Computed values

| Formula | Space group | Theory | Mean atomic volume [Å^3/atom] |
|---|---|---|---|
| WV4C4N | R-3m | GFN1-xTB (tight binding) | 9 |